Computed values

compound; space group; theory; remark; formation energy referenced to the Fm-3m phases of SrPo and SrS [meV per atom]
Sr4PoS3; Pm-3m, cubic; SG4; doubtful: it includes the strain energy of another functional's geometry; 124.2